1. O interstitial near the amorphous HfO2/amorphous InGaZnO4 interface, distance to interface 1 = 3.9 Å, in a-HfO2, local coordination 3 Hf + 1 O at q = +2, 3 Hf at q = -2: TASK (remark: one site in one model; a metastable level in HSE06; not converged with the cell's size; the same calculation in HSE06 missed its lab check) (0/-1) charge transition level above the VBM of amorphous InGaZnO4 1.92 eV